| Formula | Space group | Case | Theory | Calculated E$_{gap}$ [eV] | experimental value |
|---|---|---|---|---|---|
| KFe$_{2}$O$_{4}$ | P$\bar{1}$, no. 2 | - | r2SCAN+U+rVV10 | 0.79 | - |
| NiF$_{3}$ | R$\bar{3}$, no. 148 | - | HSE06 | 2.67 | - |
| MgNi2MnO4 | P2 | - | r2SCAN+U | 2.41 | - |
| As$_{2}$Te$_{6}$Cl$_{4}$ | C2, no. 5 | - | HSE06 | 1.58 | - |
| Sr$_{2}$CrOsO$_{6}$ | R32, no. 155 | - | r2SCAN+U | 1.23 | - |
| Cu$_{4}$Au$_{3}$ | R$\bar{3}$m, no. 166 | - | r²SCAN | 0.00 | - |
| TaIr | Pm$\bar{3}$m, no. 221 | - | r²SCAN | 0.00 | - |
| PbFCl-type CaBrF | P4/nmm | - | rev-vdW-DF2 | 5.09 | - |
| LiMgAs | F$\bar{4}$3m, no. 216 | - | GGA-PBEsol | 1.26 | - |
| Ti2Be | P4/mmm | - | r2SCAN+rVV10 | 0.00 | - |
| Pb$_{2}$VTcO$_{6}$ | Cc, no. 9 | - | r2SCAN+U | 0.00 | - |
| SrBeF$_{4}$ | I4$_{1}$/a, no. 88 | - | an optimally tuned hybrid with spin-orbit coupling | 13.56 | - |
| ThSCl | Pmmn, no. 59 | - | r²SCAN | 0.00 | - |
| (SBr3)(SO3Cl) | P-1 | - | r2SCAN+D4 | 2.67 | - |
| Rb$_{2}$NaAu$_{3}$Bi$_{2}$ | R3m, no. 160 | - | HSE06 | 1.07 | - |
| Tl$_{2}$BrCl | I4$_{1}$md, no. 109 | - | HSE06 | 2.81 | - |
| Fr$_{2}$NbOF$_{5}$ | I4mm, no. 107 | - | DD-r2SCANH with spin-orbit coupling | 8.81 | - |
| HfTa$_{2}$B$_{7}$ | Pmmm, no. 47 | non-spin-polarized | r²SCAN | 0.00 | - |
| Bi$_{4}$MnSe$_{7}$ | C2/m, no. 12 | - | r2SCAN+rVV10 | 0.91 | - |
| Cs$_{2}$TeO$_{3}$ | P3m1, no. 156 | - | r2SCANh | 3.55 | - |
| Cs$_{2}$LiAsO$_{4}$ | Cmc2$_{1}$, no. 36 | - | GGA-PBE | 3.83 | - |
| MnVO$_{4}$ | I4$_{1}$md, no. 109 | - | r²SCAN | 0.00 | - |
| Pd5Br2Cl8 | C2/m | - | r2SCAN+rVV10 | 0.76 | - |
| GaNbO4 | P2/c | - | DD-r2SCANH with spin-orbit coupling | 5.32 | - |
| MgAu$_{3}$ | Pmmn, no. 59 | - | r²SCAN | 0.00 | - |
| Cs$_{2}$CuAlCl$_{6}$ | I$\bar{4}$2m, no. 121 | - | HSE06 | 4.60 | - |
| Sr$_{5}$SnBr$_{6}$ | C2/m, no. 12 | - | DD-r2SCANH with spin-orbit coupling | 2.18 | - |
| Fe$_{2}$O$_{3}$ | Pnma, no. 62 | - | GGA-PBE | 0.88 | Fe2O3 (α): band gap 2.1 eV (approximate, n-type) |
| Zn$_{3}$As$_{2}$ | P4$_{2}$/nmc, no. 137 | - | HSE06 with spin-orbit coupling | 0.20 | Zn3As2 (tetragonal): band gap 0.93 eV (300 K) |
| NaTlTe$_{2}$ | I$\bar{4}$2d, no. 122 | - | r²SCAN | 0.94 | - |
| CsIrO$_{2}$ | R$\bar{3}$m, no. 166 | - | HSE06 | 3.00 | - |
| cubic TlI | - | - | HSE06 | 2.38 | TlI (Cmcm): band gap 2.8 eV |